{"compound": "Ca₄H₆O", "space_group": "P4₂/nmc", "method": "HSE06 hybrid DFT", "calculated least direct gap [eV]": 4.17, "density [g/cm³]": 1.91, "energy above competing phases [meV/atom]": 23}